1. TaPt2SSe5 (P3m1): rVV10 DOS within ~0.2 eV of E_F 0.304 states/eV per atom, Hill shear modulus 25.72 GPa, VRH Young's modulus 64.95 GPa, elastic stiffness constant C11 136.7 GPa, elastic stiffness constant C12 42.84 GPa, elastic stiffness constant C13 25.65 GPa